Calculated properties

| formula | case | theory | remark | log10 of the desorption rate constant in s⁻¹ (200 °C) | log10 of the desorption rate constant in s⁻¹ (300 °C) | log10 of the desorption rate constant in s⁻¹ (400 °C) |
|---|---|---|---|---|---|---|
| Ti(CH3)Cl3 on the Si/Ti-terminated (0001) surface of Ti5Si3 | - | detailed balance with unit sticking on r2SCAN+rVV10//rev-vdW-DF2 | the same calculation in rev-vdW-DF2 missed its lab check on binding energies; run without spin, with rev-vdW-DF2's change with spin added; the program warned about an electronic state; some starts fell apart, so it may be short-lived | -12.7 | -7.4 | -3.6 |
| CH3C(CH2)OH on Pt(111) | - | detailed balance with unit sticking on rev-vdW-DF2 | this method missed its lab check on binding energies | 2.3 | 5.0 | 6.9 |
| Al(CH2CHCH2)I2* on Al-terminated NiAl(100) | - | detailed balance with unit sticking on RPBE//rev-vdW-DF2 | the same calculation in rev-vdW-DF2 missed its lab check on binding energies | -3.8 | 0.2 | 3.1 |
| Al(CH3CH(CH2)CH3)F2 adsorbed on Al-terminated Ni2Al3(10-11) | - | detailed balance with unit sticking on rev-vdW-DF2 | this method missed its lab check on binding energies | -7.1 | -2.8 | 0.3 |
| adsorbed CH2CCHCCH on Sc–Si-terminated ScSi(010) (lattice constants ordered c < a < b) | - | detailed balance with unit sticking on RPBE//rev-vdW-DF2 | the same calculation in rev-vdW-DF2 missed its lab check on binding energies | -4.8 | -0.6 | 2.4 |
| PF3 on Rh(100) | - | detailed balance with unit sticking on RPBE//rev-vdW-DF2 | the same calculation in rev-vdW-DF2 missed its lab check on binding energies | 3.9 | 6.1 | 7.5 |
| adsorbed HCp on the (110) surface of RuAl terminated by both aluminum and ruthenium | - | detailed balance with unit sticking on r2SCAN+rVV10//rev-vdW-DF2 | the same calculation in rev-vdW-DF2 missed its lab check on binding energies; the slab's lower magnetic state isn't used | -5.6 | -1.5 | 1.3 |
| C2H6 adsorbed on Al/Cu-terminated θ-CuAl2 (101) slab | - | detailed balance with unit sticking on r2SCAN+rVV10//rev-vdW-DF2 | the same calculation in rev-vdW-DF2 missed its lab check on binding energies | 11.9 | 12.1 | 12.2 |
| CoF2 on the Co/Si-terminated (110) surface of CoSi2 | - | detailed balance with unit sticking on r2SCAN+rVV10//rev-vdW-DF2 | the same calculation in rev-vdW-DF2 missed its lab check on binding energies; some starts fell apart, so it may be short-lived | -7.9 | -3.5 | -0.5 |
| C6H6 adsorbed on Ir(100) | - | detailed balance with unit sticking on r2SCAN+rVV10//rev-vdW-DF2 | the same calculation in rev-vdW-DF2 missed its lab check on binding energies | -20.5 | -13.9 | -9.3 |
| CH3N(CH3)CH2CHCH2 adsorbed on the NiSi (010) facet terminated by nickel and silicon (b axis shortest, c axis longest) | - | detailed balance with unit sticking on RPBE//rev-vdW-DF2 | the same calculation in rev-vdW-DF2 missed its lab check on binding energies | 7.8 | 10.0 | 11.5 |
| AlCpI2 adsorbed on Al-terminated D023-ZrAl3(110) | - | detailed balance with unit sticking on r2SCAN+rVV10//rev-vdW-DF2 | the same calculation in rev-vdW-DF2 missed its lab check on binding energies; some starts fell apart, so it may be short-lived | -7.5 | -3.1 | -0.1 |
| SiF3N(CH3)2* on Si-terminated Mo5Si3(110) | - | detailed balance with unit sticking on r2SCAN+rVV10//rev-vdW-DF2 | the same calculation in rev-vdW-DF2 missed its lab check on binding energies | 11.6 | 12.3 | 12.8 |
| MoO2(acac)2 adsorbed on Mo(321) | acac: acetylacetonate | detailed balance with unit sticking on rev-vdW-DF2 | this method missed its lab check on binding energies; some starts fell apart, so it may be short-lived | -55.4 | -41.9 | -32.5 |
| CO adsorbed on Hf/N-terminated HfN(100) | - | detailed balance with unit sticking on RPBE//rev-vdW-DF2 | the same calculation in rev-vdW-DF2 missed its lab check on binding energies | 7.0 | 8.4 | 9.4 |
| Al(N(CH3)2)I2 adsorbed on Al/Cu-terminated η2-CuAl(001) (axes b < c < a) | - | detailed balance with unit sticking on r2SCAN+rVV10//rev-vdW-DF2 | the same calculation in rev-vdW-DF2 missed its lab check on binding energies | -12.1 | -6.8 | -3.0 |